Calculated properties

Task: estimate the rev-vdW-DF2 result for the surface reaction CH3OH(ads) → CH3(ads) + OH(ads) on Mo/N-terminated β-Mo2N(001) (remark: not checked against measurements).
Answer: ΔE_rxn (species adsorbed separately) -1.01 eV